Simulation summary

Crystal; Theory; Remark; Through-sheet diffusion barrier from the deepest site [eV]
one Y atom on a free-standing octahedral (1T) PtS2 monolayer missing one S atom from the upper face and a nearest S atom from the lower face; HSE06+rVV10 on r²SCAN+rVV10 geometries; "not checked against measurements; the empty opening is metastable; leaving the opening costs more; a lower state that displaces an atom of the sheet isn't counted"; 1.45